First-principles data

According to r²SCAN, the 99Ru Mössbauer spectrum of La2RuAg (Amm2) has a Ru Mössbauer shift δ (w.r.t. Ru metal) of -0.33 mm/s, a quadrupolar coupling constant at the Ru nucleus of 0.37 mm/s, an EFG V$_{zz}$ (Ru) of 4.78 ×10²¹ V/m² and a (V$_{xx}$ − V$_{yy}$)/V$_{zz}$ at the Ru site of 0.97.
According to r²SCAN, the 99Ru Mössbauer spectrum of Nb-V-Ru compound Nb$_2$VRu (P4/mmm, tetragonal) has a Ru Mössbauer shift δ (w.r.t. Ru metal) of 0.16 mm/s, a quadrupolar coupling constant at the Ru nucleus of 0.52 mm/s, an EFG V$_{zz}$ (Ru) of 6.65 ×10²¹ V/m² and a (V$_{xx}$ − V$_{yy}$)/V$_{zz}$ at the Ru site of 0.00.
At the r²SCAN level, the 99Ru Mössbauer spectrum of erbium ruthenium silicide ErRuSi (Pnma, orthorhombic) shows a Ru Mössbauer shift δ (w.r.t. Ru metal) of -0.22 mm/s, a quadrupolar coupling constant at the Ru nucleus of 0.49 mm/s, an EFG V$_{zz}$ (Ru) of 6.28 ×10²¹ V/m² and a (V$_{xx}$ − V$_{yy}$)/V$_{zz}$ at the Ru site of 0.24.
At the r²SCAN level, the 99Ru Mössbauer spectrum of bismuth copper ruthenium oxide Bi$_2$CuRuO$_6$ (P2$_1$/c, monoclinic) shows a Ru Mössbauer shift δ (w.r.t. Ru metal) of -0.11 mm/s, a quadrupolar coupling constant at the Ru nucleus of -0.31 mm/s, an EFG V$_{zz}$ (Ru) of -4.06 ×10²¹ V/m² and a (V$_{xx}$ − V$_{yy}$)/V$_{zz}$ at the Ru site of 0.10.
At the r²SCAN level, the 99Ru Mössbauer spectrum of VCrRuAl (F-43m) shows a Ru Mössbauer shift δ (w.r.t. Ru metal) of -0.11 mm/s and a quadrupolar coupling constant at the Ru nucleus of 0.00 mm/s.
At the r²SCAN level, the 99Ru Mössbauer spectrum of Sr$_2$La$_4$Mg$_2$RuO$_{12}$ (P4/nmm, tetragonal) shows a Ru Mössbauer shift δ (w.r.t. Ru metal) of -0.28 mm/s.
At the r²SCAN level, the 99Ru Mössbauer spectrum of Heusler Ru$_2$NbGa shows a Ru Mössbauer shift δ (w.r.t. Ru metal) of -0.38 mm/s and a quadrupolar coupling constant at the Ru nucleus of 0.00 mm/s.
At the r²SCAN level, the 99Ru Mössbauer spectrum of calcium rhodium ruthenium oxide CaRhRuO$_6$ (P$\bar{3}$1c, trigonal) shows a Ru Mössbauer shift δ (w.r.t. Ru metal) of 0.19 mm/s, a quadrupolar coupling constant at the Ru nucleus of 0.08 mm/s, an EFG V$_{zz}$ (Ru) of 1.08 ×10²¹ V/m² and a (V$_{xx}$ − V$_{yy}$)/V$_{zz}$ at the Ru site of 0.00.